First-principles data

G₀W₀@r2SCAN predicts that HgLu2O4 [C2/m] has a computed G₀W₀ quasiparticle band gap of 3.94 eV. the study of adsorption in HSE06 (starting from r2SCAN's structures) predicts that the (010) surface of Cs2NiSb2 [Cmcm] has an adsorption energy E_ads of CO calculated with the HSE06 hybrid functional of -0.14 eV. DD-RSH-CAM gives C4O2S4 [P21/c] a computed Eg of 4.7 eV. r2SCAN+rVV10 gives La5GeS4 [I4/m] an atomic volume of 26 Å³/atom. r2SCAN meta-GGA gives the (102) facet of NbLaN2 [P4/nmm] (remark: perhaps lowered by a distortion) a surface energy σ of 1.0 J m⁻². r2SCAN meta-GGA gives cubic scandium dodecaboride (remark: with most of the surface rearranged) an elongation of the Wulff polyhedron of 1, an equilibrium crystal shape (ECS) flatness of 1, a Wulff-averaged surface energy of 2.64 J m⁻², a formation energy of a 5-nanometer particle of -0.067 eV atom⁻¹, a sphericity of the Wulff shape of 0.97 and a relative area of the {100} form in the equilibrium morphology of 26.2 %. r2SCAN+rVV10 gives a neutral Mg vacancy in MgAgSb [I-4c2] (Mg-rich) a formation enthalpy of 1.1 eV. r2SCAN+rVV10 gives CaRhTeO6 [P312] a formation energy per atom of -1.7 eV atom⁻¹.